Computed values

crystal & symmetry & case & theory & remark & result \\
\hline
rhodium aluminide (RhAl) & Pm$\bar{3}$m & La diffusion by exchange with a vacancy, on Al's site, paired with a vacancy of Al, rich limits set by the pure elements or spontaneous vacancies, ignoring other compounds & optB86b-vdW on r2SCAN geometries & the same calculation in r2SCAN missed its lab check; an upper bound; diffusion in real samples may be far faster & activation energy of diffusion with equilibrium vacancies, Rh-rich 1.52 eV; activation energy of diffusion with equilibrium vacancies, Al-rich 3.25 eV \\
RuTi & Pm-3m & Sc migration by the vacancy mechanism, starting from Sc on Ru's site and a vacancy of Ru, whose lowest pair has Sc moved to Ti's site, rich limits set by the pure elements or spontaneous vacancies, ignoring other compounds & optB86b-vdW on r2SCAN geometries & the same calculation in r2SCAN missed its lab check; a structure wasn't relaxed in its final electronic state; may not be converged with the cell's size; an upper bound; diffusion in real samples may be far faster & activation energy of diffusion with equilibrium vacancies, Ru-rich 6.37 eV; activation energy of diffusion with equilibrium vacancies, Ti-rich 4.85 eV \\
pentatitanium trisilicide (Ti$_5$Si$_3$) & P6$_3$/mcm & Be diffusion by exchange with a vacancy, on Ti's site, paired with a vacancy of Ti, rich limits set by the pure elements or spontaneous vacancies, ignoring other compounds & optB86b-vdW on r2SCAN geometries & the same calculation in r2SCAN missed its lab check; an upper bound; diffusion in real samples may be far faster & activation energy of diffusion with equilibrium vacancies, Ti-rich 5.14 eV; activation energy of diffusion with equilibrium vacancies, Si-rich 3.90 eV \\
titanium trialuminide (TiAl$_3$) & I4/mmm & vanadium diffusion by exchange with a vacancy, starting from V on Al's site and a vacancy of Al, whose lowest pair has V moved to Ti's site, rich limits set by the pure elements or spontaneous vacancies, ignoring other compounds & optB86b-vdW on r2SCAN geometries & the same calculation in r2SCAN missed its lab check; a lower, disordered structure isn't counted; an upper bound; diffusion in real samples may be far faster & activation energy of diffusion with equilibrium vacancies, Ti-rich 2.82 eV; activation energy of diffusion with equilibrium vacancies, Al-rich 3.36 eV \\
Ti$_2$CN & I4$_1$/amd & Ti-vacancy-assisted migration of Ti-site Os, an ordered alloy & RPBE on r2SCAN geometries & the same calculation in r2SCAN missed its lab check; diffusion in real samples may be far faster & Q with thermal equilibrium vacancies (relative to bulk Ti) 8.71 eV \\
VN & P-6m2 & Y migration by the vacancy mechanism, on V's site, paired with a vacancy of V, rich limits set by the pure elements or spontaneous vacancies, ignoring other compounds & optB86b-vdW on r2SCAN geometries & the same calculation in r2SCAN missed its lab check; a structure wasn't relaxed in its final electronic state; diffusion in real samples may be far faster & activation energy of diffusion with equilibrium vacancies, V-rich 6.32 eV; activation energy of diffusion with equilibrium vacancies, N-rich 3.59 eV \\
ScAl & Pm$\bar{3}$m & W diffusion by exchange with a vacancy, starting from W on Sc's site and a vacancy of Sc, whose lowest pair has W moved to Al's site, rich limits set by the pure elements or spontaneous vacancies, ignoring other compounds & RPBE on r2SCAN geometries & the same calculation in r2SCAN missed its lab check; diffusion in real samples may be far faster & activation energy of diffusion with equilibrium vacancies, Sc-rich 2.17 eV; activation energy of diffusion with equilibrium vacancies, Al-rich 1.30 eV \\
niobium metal (Nb) & Im$\bar{3}$m & Li diffusion by exchange with a vacancy, on Nb's site, paired with a vacancy of Nb & PBEsol on r2SCAN geometries & the same calculation in r2SCAN missed its lab check on differences between solutes & Q with thermal equilibrium vacancies 3.26 eV; Q at fixed vacancy concentration 0.40 eV \\
dimolybdenum carbide (Mo$_2$C) & Pbcn & vanadium diffusion by exchange with a vacancy, on Mo's site, paired with a vacancy of Mo, axes a < c < b, rich limits set by the pure elements or spontaneous vacancies, ignoring other compounds & RPBE on r2SCAN geometries & the same calculation in r2SCAN missed its lab check; a structure wasn't relaxed in its final electronic state; diffusion in real samples may be far faster & activation energy of diffusion with equilibrium vacancies, Mo-rich 4.99 eV; activation energy of diffusion with equilibrium vacancies, C-rich 4.72 eV \\
ZrN & Fm-3m & Ga migration by the vacancy mechanism, on N's site, paired with a vacancy of N, rich limits set by the pure elements or spontaneous vacancies, ignoring other compounds & optB86b-vdW on r2SCAN geometries & the same calculation in r2SCAN missed its lab check; diffusion in real samples may be far faster & activation energy of diffusion with equilibrium vacancies, Zr-rich 3.06 eV; activation energy of diffusion with equilibrium vacancies, N-rich 5.88 eV \\
niobium mononitride (NbN) & P$\bar{6}$m2 & Au diffusion by exchange with a vacancy, on Nb's site, paired with a vacancy of Nb, rich limits set by the pure elements or spontaneous vacancies, ignoring other compounds & optB86b-vdW on r2SCAN geometries & the same calculation in r2SCAN missed its lab check; diffusion in real samples may be far faster & activation energy of diffusion with equilibrium vacancies, Nb-rich 5.88 eV; activation energy of diffusion with equilibrium vacancies, N-rich 3.21 eV \\
hafnium monocarbide (HfC) & Fm$\bar{3}$m & Ni diffusion by exchange with a vacancy, on C's site, paired with a vacancy of C, rich limits set by the pure elements or spontaneous vacancies, ignoring other compounds & r2SCAN & this method missed its lab check; diffusion in real samples may be far faster & activation energy of diffusion with equilibrium vacancies, Hf-rich 3.01 eV; activation energy of diffusion with equilibrium vacancies, C-rich 4.46 eV \\